Compound	System	Method	Remark	Result
HF2⁻-induced splitting of Si(OH)F2-OSiH3 (SiO2 model cluster) at its Si–O bond under aqueous conditions	1 M etchant, 3 more waters treated explicitly, associative channel	ωB97M-V/SMD//B3LYP-D4	this method missed its lab check; in ωB97M-V/SMD it lies below a neighboring minimum, so is no barrier from that side	relative Gibbs energy of the third transition state (hydrogen transfer, 25 °C, separated reactants = 0) 1.6 kJ/mol
HF-induced splitting of Si(OSiH3)2(OH)-OSiH3 (SiO2 model cluster) at its Si–O bond with H3O⁺ as co-reactant under aqueous conditions	reactants plus 3 explicit H2O, preformed etchant complex conc. 1 M, associative mechanism	LC-ωPBE-D3(BJ)/SMD//B3LYP-D4	this method missed its lab check; in ωB97M-V/SMD it lies below a neighboring minimum, so is no barrier from that side	G_rel of the 3rd TS (Si-O bond-breaking step, T = 25 °C, zero at isolated reactants) 42.2 kJ/mol
wet-chemical oxidation of the Ge-Si bond in SiGe (GeH2(SiH3)-SiH3 cluster) by F⁻-containing aqueous H2O2	3 extra waters included explicitly, relative to the preassociated etchant at 1 M, multistep oxidation path	r2SCAN-D4/SMD//B3LYP-D4	this method missed its lab check; no saddle was found, so a constrained structure stands in for it	ΔG‡ for Si-O bond formation via TS3 measured from the separated reactants at 25 °C 64.6 kJ/mol
HCl-induced splitting of InCl2(H2O)-SbH2 (InSb model cluster) at its In–Sb bond under aqueous conditions	with 3 extra waters treated explicitly, 1 mol L⁻¹ preassembled etchant, metal first coordinates the incoming group	r2SCAN-D4/SMD//B3LYP-D4	this method missed its lab check; in ωB97M-V/SMD it lies below a neighboring minimum, so is no barrier from that side; includes the metal's uptake of water; the metal may hold too few waters	G_rel of the 3rd TS (In-Sb bond-breaking step, T = 25 °C, zero at isolated reactants) 23.9 kJ/mol
the aqueous cleavage of the Ge-Ge bond of GeH2(GeH3)-GeH3 (a cluster model of germanium) by HF2⁻ with NH4⁺	3 further explicit waters, etchant at 1 mol/L, its parts already together, direct path with no adduct	ωB97M-V/C-PCM//B3LYP-D4	this method missed its lab check; in ωB97M-V/SMD it lies below a neighboring minimum, so is no barrier from that side	relative Gibbs energy of the third transition state (hydrogen transfer, 25 °C, separated reactants = 0) 158.9 kJ/mol
F⁻-induced Si–N bond scission in Si(NH2)2F-NH2 (a cluster representing silicon nitride) in water	1 M etchant, 3 more waters treated explicitly, associative channel	LC-ωPBE-D3(BJ)/SMD//B3LYP-D4	this method missed its lab check	ΔG‡ for Si-F bond formation via TS3 measured from the separated reactants at 25 °C 81.0 kJ/mol; G(INT4, adduct) − G(separated reactants) at 25 °C 40.9 kJ/mol; ΔG(isolated reactants → Si–N cleavage TS4) at 25 °C 51.5 kJ/mol; ΔG(separated reactants → product complex) at 25 °C -17.7 kJ/mol
aqueous cleavage of the Si-Si bond of Si(OSiH3)(SiH3)2-SiH3 (a cluster model of silicon under its native oxide) by water	neat H₂O, associative path, 3 added explicit H₂O	LC-ωPBE-D3(BJ)/SMD//B3LYP-D4	this method missed its lab check; in ωB97M-V/SMD it lies below a neighboring minimum, so is no barrier from that side	ΔG(TS3, 3 H transfers) vs. separated reactants at 25 °C 108.8 kJ/mol
aqueous cleavage of the Si-O bond of Si(OH)3-OC2H5 (a cluster model of deposited SiO2) by HF2⁻	1 M etchant, 3 more waters treated explicitly, associative channel	ωB97M-V/SMD//B3LYP-D4	this method missed its lab check; in ωB97M-V/SMD it lies below a neighboring minimum, so is no barrier from that side	G_rel of the 3rd TS (Si-O bond-breaking step, T = 25 °C, zero at isolated reactants) 19.2 kJ/mol
the aqueous cleavage of the Si-O bond of Si(OH)F2-OSiH3 (a cluster model of SiO2) by HF with acetic acid	3 further explicit waters, etchant at 1 mol/L, its parts already together, associative path	LC-ωPBE-D3(BJ)/SMD//B3LYP-D4	this method missed its lab check; no saddle was found, so a constrained structure stands in for it; in ωB97M-V/SMD it lies below a neighboring minimum, so is no barrier from that side	G_rel of the 3rd TS (Si-O bond-breaking step, T = 25 °C, zero at isolated reactants) 25.1 kJ/mol
F⁻-induced Si–N bond scission in Si(OH)2F-NHSiH3 (a cluster representing silicon nitride) in water	1 M etchant, 3 more waters treated explicitly, associative channel	ωB97M-V/C-PCM//B3LYP-D4	this method missed its lab check; in ωB97M-V/SMD it lies below a neighboring minimum, so is no barrier from that side	relative Gibbs energy of the third transition state (hydrogen transfer, 25 °C, separated reactants = 0) 42.8 kJ/mol; ΔG(isolated reactants → Si–N cleavage TS4) at 25 °C 30.3 kJ/mol
the aqueous cleavage of the Si-O bond of Si(OPO(OH)2)(OSiH3)2-OSiH3 (a cluster model of SiO2) by water (helped by H3PO4)	3 further explicit waters, etchant at 1 mol/L, associative path	PBE0-D3(BJ)/SMD//B3LYP-D4	this method missed its lab check; in ωB97M-V/SMD it lies below a neighboring minimum, so is no barrier from that side	G_rel of the 3rd TS (Si-O bond-breaking step, T = 25 °C, zero at isolated reactants) 32.6 kJ/mol
Si–N scission of a water-solvated silicon nitride cluster (Si(NHSiH3)2F-NHSiH3) by HF in combination with the H3O⁺ cation	reactants plus 3 explicit H2O, preformed etchant complex conc. 1 M, associative mechanism	DLPNO-CCSD(T)/CBS//B3LYP-D4 plus ωB97M-V/SMD solvation	this method missed its lab check	ΔG‡ for Si-O bond formation via TS3 measured from the separated reactants at 25 °C -21.9 kJ/mol; G(INT4, adduct) − G(separated reactants) at 25 °C -56.6 kJ/mol; ΔG for forming the fifth intermediate, an adduct, from the separate reactants at 25 °C -35.9 kJ/mol; free energy at 25 °C of the 5th transition state, with 2 H transfers, taking the separated reactants as zero -20.7 kJ/mol; ΔG(INT6) vs. separated reactants (adduct, 25 °C) -85.3 kJ/mol; Gibbs free energy of TS6 (Si-N bond cleavage) relative to the separated reactants at 25 °C -50.4 kJ/mol